First-principles data

PBEsol gives Sr₂TiSnO₆ (No. 87) a lattice constant a of 5.585 Å, a lattice constant c of 8.030 Å, a density of 5.806 g/cm³ and a mean distance to the nearest neighbour of 2.092 Å. PBEsol predicts that Ag₃Cu₃Sn₂ (No. 6) (uniaxial strain ε = -0.8% along [001]) has a lattice constant a of 7.591 Å, a lattice constant b of 4.497 Å, a lattice constant c of 7.594 Å, a density of 9.687 g/cm³, a mean distance to the nearest neighbour of 2.738 Å and a shortest distance from Sn to its first shell of neighbours of 2.749 Å. rev-vdW-DF2 gives Sn₂Si₄C₅Ge (No. 156) (-2% isotropic strain within the (0001) plane) a lattice constant a of 3.104 Å, a lattice constant c of 19.38 Å, a density of 4.955 g/cm³, a mean distance to the nearest neighbour of 1.987 Å, a shortest distance from Si to its first shell of neighbours of 1.879 Å and a longest distance from Si to its first shell of neighbours of 1.905 Å. r2SCAN predicts that CaIn (No. 221) (uniaxial strain ε = +1% along [111]) has a lattice constant a of 3.857 Å, a density of 4.483 g/cm³, a mean distance to the nearest neighbour of 3.332 Å, a shortest distance from In to its first shell of neighbours of 3.332 Å, a longest distance from In to its first shell of neighbours of 3.365 Å and a mean transverse strain of -0.121 %. When unstrained CaIn (CsCl type, Pm-3m) is measured, a = 3.856 Å.